DFT results

Formula & Space group & Case & Functional & Remark & Calculated band gap [eV] & measured \\
\hline
TaCrB4 & P6/mmm & (11-20) surface, 9.2 Å film & DFT-HSE06 & - & 0.00 & - \\
Gd1 Pt1 Si1 & I4$_1$md & (110) slab, 5.8 Å film & DFT-HSE06 & - & 0.00 & - \\
Al3 In2 Pd1 Y3 & P-62m & (10-10) slab, 18.5 Å film & HISS & - & 0.00 & - \\
Ge1 Mn3 & Pm-3m & (311) slab, 6.5 Å film & optPBE-vdW & doubtful & 0.00 & bulk Ge1 Mn3 (phase not stated): band gap = 0 eV (a metal, no gap) \\
As2 Ca2 Pt1 & - & (001) surface slab, about 10 Å thick (on the ordered crystal's own axes), with Sb for the outermost As & DFT (LDA) & - & 0.00 & - \\
CdZn2STe2 & I-4m2 & (100) surface, 4.2 Å film & DFT-HSE06 & - & 2.44 & - \\
Ba3 Po1 Se2 & P-3m1 & (10-10) slab, 12.3 Å film & DFT-HSE06 & - & 1.76 & - \\
Bi2 O6 U1 & P-3m1 & (11-20) slab, 3.9 Å film & HISS & - & 4.56 & - \\
La2 O5 Sn1 & Pbam & - & HISS & - & 4.64 & - \\
ThAsS & P4/nmm & (101) surface, 10.7 Å film & DFT-HSE06 & - & 0.00 & - \\
K6 O2 Se1 & P-31m & (11-20) slab, 6.9 Å film & DFT-r2SCAN & - & 1.11 & - \\
SrTl2O2 & R-3m & - & DFT (LDA) & - & 1.52 & - \\